amorphous SiO2 surface with OH at an areal density of 4.1 nm⁻², C atom (in a molecule with no bond to the surface; bonded to 2 H, O and C; C-O 1.44 Å, C-C 1.51 Å) of intact adsorbed (3-aminopropyl)triethoxysilane, θ = 0.69 nm⁻² by HSE06 ΔSCF on r²SCAN+rVV10 geometries (remark: not checked against measurements; one small patch, and a learned potential made the glass; the surface is metastable, as it has a lower form) -> core-level C 1s binding-energy shift (relative to C bonded to 2 H, O and C in gaseous APTES) 0.13 eV